{"compound": "a free-standing (-201) film of 6 cation layers cut from β (C2/m) Ga2O3", "system": "indexed on a 12.2 × 3.0 × 5.8 Å cell, 2×1 cell, with 2 NH3 taken up on each face per 45 Å² cell", "method": "one-shot HSE06 on r2SCAN+rVV10 orbitals and geometries", "remark": "not checked against measurements; sensitive to the arrangement of H; the k-mesh can miss a band edge", "E_vac − E_CBM(bulk) averaged over both faces [eV]": 1.34}
{"compound": "M-phase (P21/c) ZrO2 (100) film with 6 layers of metal ions and vacuum on both sides", "system": "each surface carrying 2 added HF per 28 Å²", "method": "r2SCAN+rVV10", "remark": "not checked against measurements; sensitive to the arrangement of H; the k-mesh can miss a band edge", "E_vac − E_CBM(bulk) averaged over both faces [eV]": 3.79}
{"compound": "a free-standing (001) film of 10 cation layers cut from rutile (P42/mnm) TiO2", "system": "2×2 cell, with 4 HCl taken up on each face per 84 Å² cell", "method": "one-shot HSE06 on r2SCAN+rVV10 orbitals and geometries", "remark": "not checked against measurements; sensitive to the arrangement of H; one-shot gaps come out too wide in this compound; the k-mesh can miss a band edge", "E_vac − E_CBM(bulk) averaged over both faces [eV]": 4.88}
{"compound": "isolated ZnO(11-20) slab of 10 cation planes built from the P6_3mc wurtzite phase", "system": "each surface carrying 1 added H2O per 29 Å²", "method": "one-shot HSE06 on r2SCAN+rVV10 orbitals and geometries", "remark": "not checked against measurements; sensitive to the arrangement of H; the k-mesh can miss a band edge", "E_vac − E_CBM(bulk) averaged over both faces [eV]": 4.82}